[r2SCAN with HSE06 band edges] t-zirconia, tantalum interstitial defect, optimal growth conditions for forming the defect (remark: further charges may be stable): defect formation energy at mid-gap = 0.29 eV
[r2SCAN with HSE06 band edges] LaTa3O9 (C2/m), N on O's site, site 8j at 0.01 0.24 0.77, in the growth that favours it most (remark: further charges may be stable): defect formation energy at mid-gap = 2.21 eV
[r2SCAN with HSE06 band edges] zinc-blende GeSi, arsenic substitutional on germanium, optimal growth conditions for forming the defect (remark: further charges may be stable): defect formation energy at mid-gap = 0.62 eV
[r2SCAN with HSE06 band edges] weberite-type calcium pyroantimonate, silicon substitutional on antimony, 4d (0.25, 0.25, 0.75), growth limit minimizing the defect's ΔH_f (remark: further charges may be stable): defect formation energy at mid-gap = 1.81 eV
[r2SCAN with HSE06 band edges] monoclinic Al2Cu2TeSe3 (C2), fluorine substitutional on tellurium, optimal growth conditions for forming the defect: defect formation energy at mid-gap = 2.24 eV
[r2SCAN with HSE06 band edges] monoclinic AlCuTeSe (Cc), selenium vacancy, optimal growth conditions for forming the defect: defect formation energy at mid-gap = 2.46 eV
[r2SCAN+rVV10 with HSE06 band edges] tetragonal BiLaOSe2 (P4/nmm), oxygen vacancy, optimal growth conditions for forming the defect (remark: further charges may be stable; By its imaginary polar vibration the perfect crystal would distort at 0 K, and these numbers are for the undistorted form): defect formation energy at mid-gap = -0.30 eV
[r2SCAN with HSE06 band edges] orthorhombic dicalcium stannide, hydrogen interstitial defect, optimal growth conditions for forming the defect: defect formation energy at mid-gap = 0.58 eV